{"formula": "MgLa2SnO6", "sg": "R-3, No. 148", "xc": "HSE", "theoretical energy band gap [eV]": 5.99}
{"formula": "Zn3InGaSe6", "sg": "R3m, No. 160", "xc": "GGA-PBEsol", "bulk modulus B0 [GPa]": 55}